{"formula": "bilayer of α-In2Se3 (fourfold side down) in AbBcA AbBcA stacking", "case": "sites lettered from the bottom, anions in capitals", "xc": "optB86b-vdW", "remark": "not checked against measurements; rough, as the gap is nearly or fully closed; a layer's own planes slip at some shifts, so it may keep its form only by symmetry; sensitive to the choice of valence shells", "energy relative to AbBcA BcCaB stacking [meV per unit cell]": 111.38, "interlayer spacing between the facing atomic planes [Å]": 3.778}